First-principles data

r²SCAN gives AgPbMgF5 in Pm, No. 6 a net spin moment of 0.00 μB per atom. r²SCAN+rVV10 predicts that LaBiO2Te in C2/m has a static relative permittivity of 55.4. r²SCAN, of the electrons alone, at long wavelengths predicts that RbB2F7 in P-42_1m, No. 113 has a refractive index anisotropy (Δn) of 0.012 and a refraction index of 1.351. r²SCAN, from the optical spectrum predicts that ZrRuSi in P-62m, No. 189 (wavelength: 633, thickness: 10) has a plasma frequency of the conduction electrons of 4.05 eV.